Compound; System; Theory; Remark; Reactive adsorption energy from the gas (negative if exothermic) [eV]
NF₃/Si(100)-(2×1) with OH and H on opposite ends of each dimer and every OH on the same side of the row; coverage 0.85 per nm², reacted: split into N (on Si) and 3 × F (on Si), 3 F-N bonds opened; ωB97M-V//r2SCAN+rVV10; "not checked against measurements; other products may be lower"; -10.92